Calculations on a regular Si-Si bond with added 2 H near the interface of SiO2 on Si0.75Ge0.25(001) strained to Si (1.6 Å into the Si0.75Ge0.25 from interface 1) with TASK (remark: one site in one model; one charge is only metastable; the defect moves or rebonds away from this site; its depth differs with its charge; the same calculation in HSE06 missed its lab check) yield a (+2/+1) charge transition level above the VBM of Si0.75Ge0.25 of -1.24 eV.